{"formula": "BaSrCd2O2S2", "sg": "P3m1", "xc": "LDA+U", "direction-averaged optical dielectric constant": 5.155, "n_∞ (orientational average)": 2.271, "optical anisotropy Δn (n_e − n_o)": -0.198}